According to r2SCAN+rVV10, a short-circuited Mo(110)/HfO2(001)/Mo(110) capacitor with a polar Pca2_1 film (8 cation planes thick, bcc Mo strained to fit the film, abrupt single-domain model, polarization counted from cubic fluorite, with 1/2 O added for each outermost cation at its top interface, polarized toward the top interface, at the interface that the polarization points away from) (remark: not checked against measurements) has a distance from the film's outermost cations to the electrode's first plane of 2.78 Å, a buckling of the electrode's first plane of 0.29 Å, a Bader charge of the nearer half of the electrode of 3.03 e/nm², a mean Bader charge of the film's outermost O of -1.24 e and a greatest height of the film's O beyond its outermost cations of 1.46 Å.
According to r2SCAN+rVV10, a wurtzite GaN(0001) film sandwiched between N-terminated VN(111) electrodes under short-circuit conditions (8 cation planes thick, rock-salt VN strained to fit the film, abrupt single-domain model, at the interface that the polarization points toward) (remark: not checked against measurements; an electrode reconstructed) has a distance from the film's outermost cations to the electrode's first plane of 1.87 Å, a buckling of the electrode's first plane of 0.24 Å, a Bader charge of the nearer half of the electrode of -5.38 e/nm², a mean Bader charge of the film's outermost N of -1.58 e and a greatest height of the film's N beyond its outermost cations of -0.58 Å.
According to r2SCAN+rVV10, the short-circuited TiN(111)/Pca2_1-ZrO2(001)/TiN(111) heterostructure with each electrode terminated by its Ti plane (8 cation planes thick, rock-salt TiN strained to fit the film, abrupt single-domain model, polarization counted from cubic fluorite, with 1 O added for each outermost cation at its top interface, polarized toward the top interface, at the interface that the polarization points away from) (remark: not checked against measurements) has a distance from the film's outermost cations to the electrode's first plane of 2.81 Å, a buckling of the electrode's first plane of 0.16 Å, a Bader charge of the nearer half of the electrode of 6.09 e/nm², a mean Bader charge of the film's outermost O of -1.41 e and a greatest height of the film's O beyond its outermost cations of 1.67 Å.
According to r2SCAN+rVV10, a short-circuited W(110)/HfO2(001)/W(110) capacitor with a polar Pca2_1 film (8 cation planes thick, bcc W strained to fit the film, abrupt single-domain model, polarization counted from cubic fluorite, with 1/2 O removed for each outermost cation at its top interface, polarized toward the top interface, at the interface that the polarization points toward) (remark: not checked against measurements; the film reconstructed here) has a distance from the film's outermost cations to the electrode's first plane of 2.46 Å, a buckling of the electrode's first plane of 0.31 Å, a Bader charge of the nearer half of the electrode of -2.67 e/nm², a mean Bader charge of the film's outermost O of -1.28 e and a greatest height of the film's O beyond its outermost cations of 0.72 Å.